compound; space group; case; theory; result
In₂Sb₂SeTe₅; Cm, #8; (010) slab, d_slab = 6.4 Å; DFT-PBE; theoretical min. direct gap 0.804 eV
CdHgTe₂; P3m1, #156; -; PET-MAD-S 1.6 (machine-learned potential); atomic volume 35.4 Å^3/atom
potarite (PdHg); P4/mmm, #123; gallium dopant on a mercury site (Ga_{Hg}), on 1 of 16 sublattice sites; DFT-PBEsol; density of states within about 0.4 eV of the Fermi energy 0.312 states/eV per atom
ZrSiTe; P4/nmm, #129; (100) slab, d_slab = 3.7 Å; hybrid DFT (HSE06); theoretical energy band gap 0.00 eV